formula & functional & remark & result \\
\hline
single In adatom on clean NiSi(010) (Pnma setting with b as the shortest axis) & r²SCAN+rVV10 & this method missed its lab check on barriers; probably depends on the cell's size; the thin slab distorts; the surface is metastable, as it has a lower form & lowest hopping diffusion barrier 0.489 eV; second-lowest directional hopping barrier for surface diffusion 0.784 eV \\
a single W adatom on Ru(0001) with Zr in a quarter of its top layer & RPBE & not checked against measurements; the added element's arrangement is assumed & lowest hopping diffusion barrier 2.293 eV \\
single silver adatom supported on monolayer HfS₂ in the 1T phase & DFT-PBEsol & the same calculation in r2SCAN+rVV10 missed its lab check on barriers & lowest hopping diffusion barrier 0.200 eV \\
a single Hf adatom on monolayer 1T-SnS2 & r²SCAN+rVV10 & this method missed its lab check on barriers; may depend on the cell and k-mesh & lowest hopping diffusion barrier 0.793 eV \\
one Cu adatom on monolayer WSe₂ stretched biaxially by 1.5% & rev-vdW-DF2 & the same calculation in r2SCAN+rVV10 missed its lab check on barriers & lowest hopping diffusion barrier 0.159 eV \\
single Na adatom on Si(100)-(2×1):Cl (1 Cl per Si dimer atom) & DFT-PBEsol & the same calculation in r2SCAN+rVV10 missed its lab check on barriers & lowest hopping diffusion barrier 0.578 eV \\
single tin adatom supported on monolayer PtS₂ in the 1T phase & rev-vdW-DF2 & the same calculation in r2SCAN+rVV10 missed its lab check on barriers & lowest hopping diffusion barrier 0.084 eV \\
single W adatom on the Mo(110) surface whose outermost layer is one-quarter Ag & r²SCAN+rVV10 & not checked against measurements; the adatom is metastable, as it's lower once it enters or rearranges the surface; the added element's arrangement is assumed & lowest hopping diffusion barrier 1.709 eV; adatom–surface atom exchange barrier, E_ex 1.726 eV \\
a single Bi adatom on Pt(100) & RPBE & the same calculation in r2SCAN+rVV10 missed its lab check on barriers & lowest hopping diffusion barrier 0.945 eV \\
a single Sb adatom on monolayer 1T-PtSe2 & DFT-PBEsol & the same calculation in r2SCAN+rVV10 missed its lab check on barriers & lowest hopping diffusion barrier 0.640 eV \\
a single Zn adatom on bare TaC(100) & rev-vdW-DF2 & the same calculation in r2SCAN+rVV10 missed its lab check on barriers & lowest hopping diffusion barrier 0.032 eV \\
a single Ga adatom on Ir(111) & RPBE & the same calculation in r2SCAN+rVV10 missed its lab check on barriers & lowest hopping diffusion barrier 0.093 eV \\
lone Au adatom on 1.5% biaxially compressed Ti(0001) & DFT-PBEsol & not checked against measurements; the program warned about an electronic state & lowest hopping diffusion barrier 0.100 eV \\
adsorbed Ru monomer on a pseudomorphic Co double layer on Rh(111) & DFT-PBEsol & not checked against measurements; a lower route may have been missed; it's partly embedded in the top layer; functionals disagree on its spin; the added element's arrangement is assumed & lowest hopping diffusion barrier 0.564 eV \\
lone Cl ad-atom on Zr(0001) & RPBE & the same calculation in r2SCAN+rVV10 missed its lab check on barriers; the program warned about an electronic state; the slab's magnetism may be an artefact & lowest hopping diffusion barrier 0.160 eV \\
isolated Mo adatom on graphene under 1.5% biaxial tensile strain & r²SCAN+rVV10 & this method missed its lab check on barriers; functionals disagree on its spin & lowest hopping diffusion barrier 0.006 eV \\
lone B ad-atom on Al(110) & DFT-PBEsol & the same calculation in r2SCAN+rVV10 missed its lab check on barriers & lowest hopping diffusion barrier 0.651 eV; second-lowest directional hopping barrier for surface diffusion 1.083 eV \\
lone Pd ad-atom on Os(0001) & RPBE & the same calculation in r2SCAN+rVV10 missed its lab check on barriers & lowest hopping diffusion barrier 0.173 eV \\
lone Zn ad-atom on W(100) & DFT-PBEsol & the same calculation in r2SCAN+rVV10 missed its lab check on barriers & lowest hopping diffusion barrier 0.810 eV; second-lowest directional hopping barrier for surface diffusion 0.928 eV \\
adsorbed Hf monomer on clean α-Al₂O₃(0001) & r²SCAN+rVV10 & this method missed its lab check on barriers; a lower route may have been missed; the adatom is metastable, as it's lower once it enters or rearranges the surface; it may sink or react before it hops & lowest hopping diffusion barrier 1.383 eV \\
single Ga adatom on monolayer MoSe₂ & HSE06//r²SCAN+rVV10 & the same calculation in r2SCAN+rVV10 missed its lab check on barriers & lowest hopping diffusion barrier 0.215 eV \\
a single Cr adatom on bare β-Mo2N(001) & rev-vdW-DF2 & the same calculation in r2SCAN+rVV10 missed its lab check on barriers & lowest hopping diffusion barrier 0.520 eV \\
single molybdenum adatom supported on monolayer ZrS₂ in the 1T phase & rev-vdW-DF2 & the same calculation in r2SCAN+rVV10 missed its lab check on barriers; assumes that the spin changes freely along the path & lowest hopping diffusion barrier 1.546 eV \\
a single Co adatom on Cu(100) with Ga in a quarter of its top layer & r²SCAN+rVV10 & not checked against measurements; the added element's arrangement is assumed & lowest hopping diffusion barrier 0.646 eV; adatom–surface atom exchange barrier, E_ex 0.640 eV \\
single adsorbed platinum atom on (0001)-oriented cobalt strained 1.5% in biaxial tension & r²SCAN+rVV10 & not checked against measurements & lowest hopping diffusion barrier 0.095 eV \\
a single W adatom on Nb(110) & DFT-PBEsol & the same calculation in r2SCAN+rVV10 missed its lab check on barriers & lowest hopping diffusion barrier 0.565 eV \\
a single O adatom on Ta(100) & r²SCAN+rVV10 & this method missed its lab check on barriers & lowest hopping diffusion barrier 0.405 eV \\
single adsorbed iridium atom on (111)-oriented silver strained 1.5% in biaxial tension & DFT-PBEsol & not checked against measurements; functionals disagree on its spin & lowest hopping diffusion barrier 0.064 eV \\
Ag monomer on bare RuO₂(110) & r²SCAN+rVV10 & this method missed its lab check on barriers; the slab's magnetism may be an artefact & lowest hopping diffusion barrier 0.082 eV \\
a single Pt adatom on bare monoclinic HfO2(-111) & HSE06//r²SCAN+rVV10 & the same calculation in r2SCAN+rVV10 missed its lab check on barriers; the adatom is metastable, as it's lower once it enters or rearranges the surface & lowest hopping diffusion barrier 0.920 eV \\
a single Mg adatom on 4H-SiC(0001), with one H on each top Si atom & r²SCAN+rVV10 & this method missed its lab check on barriers; a barrier under about 0.01 eV isn't resolved & lowest hopping diffusion barrier 0.007 eV \\
lone C ad-atom on Zn(0001) & RPBE & the same calculation in r2SCAN+rVV10 missed its lab check on barriers; the adatom is partly embedded, or the surface buckles under it & lowest hopping diffusion barrier 0.457 eV \\